Within r2SCAN, Al3O3(PO4) (R3m) is found to have a ΔH_f of -3.05 eV per atom.
Within derived from AMSET without the carriers' screening of phonons (r²SCAN's bands fitted to HSE06's, with spin-orbit coupling), and from the phonons' Boltzmann equation (r²SCAN+rVV10), AgCuMgSiTe4 (I-4) is found to have a peak p-type ZT at 600 K with the lattice thermal conductivity scaled from 300 K of 0.78.